First-principles data

Crystal, Space group, Case, Functional, Remark, Result
La₂AlSi (lanthanum aluminum silicide), "Pmc2₁, orthorhombic", "(010)-oriented surface, 6.1 Å film", DFT (LDA), doubtful: it includes the strain energy of another functional's geometry, surface energy 1.16 J/m²
CoNi5, P4/mmm, "(110) surface, 6.9 Å film", DFT-HSE06, "doubtful: the run may have ended in a false, metastable or unconverged electronic or spin state", work function 4.36 eV
TiNb₂TaC₄ (titanium niobium tantalum carbide), "P4/mmm, tetragonal", "v(C) (q = 0) center (next to 2 Nb, 2 Ta and 2 Ti), 32-atom cell, from the pure elements", PET-OMAD-S (machine-learned potential), -, formation energy 0.55 eV
CaLa₂Zn intermetallic, "Immm, orthorhombic", "(001)-oriented surface, 12.3 Å film", DFT-r2SCAN, -, mean distance to the nearest neighbour 3.130 Å; distance between the film's outermost nuclei 11.20 Å; shortest distance between two atoms 3.024 Å
PuH₃ (plutonium hydride), "P6₃/mmc, hexagonal", "Y(Pu) center, 1 in 6", MS1, not the ground state; doubtful: it includes the strain energy of another functional's geometry, substitution energy -1.21 eV
ZnSnAsSb, "I2₁2₁2₁, orthorhombic", -, DFT (LDA), -, theoretical band gap 0.00 eV
ordered Hg₀.₄Zn₀.₆Se₀.₆Te₀.₄(11-20) surface, "R3m, rhombohedral", 8.5 Å film, HSE12, -, theoretical smallest direct gap 2.135 eV
AlCu intermetallic, -, "thin (010)-oriented layer, about 8 Å thick (on the ordered crystal's own axes)", HISS, -, theoretical band gap 0.00 eV
IrRh₄In₅ intermetallic, "P4/mmm, tetragonal", "(110)-oriented surface, 8.8 Å film", DFT-r2SCAN, -, surface energy 1.35 J/m²
ZnSiO₃ ilmenite(11-20) surface, -, 9.5 Å film, DFT-PBEsol, -, ionization potential 7.23 eV
Zr₂PtGe (zirconium platinum germanide), "P2₁/m, monoclinic", "(010)-oriented surface, 3.9 Å film", DFT-PBEsol, -, work function 3.95 eV
Fe₂Si (iron silicide), "P-62m, hexagonal", "(10-10)-oriented surface, 5.6 Å film", DFT-PBEsol, -, surface energy 2.64 J/m²